Computed values

## In4NP3 (R3m), -2% strain applied along the [1-100] axis
GFN1-xTB (tight binding) results
energy relative to the unstrained cell: 2.225 meV/atom
uniaxial stress, positive in tension: -1.376 GPa

## Rh2O3(III)-type In2O3, under +2.25% shear between [100] and [001]
MACE-MPA-0 (machine-learned potential) results
energy relative to the unstrained cell: 1.448 meV/atom
shear stress: 1.585 GPa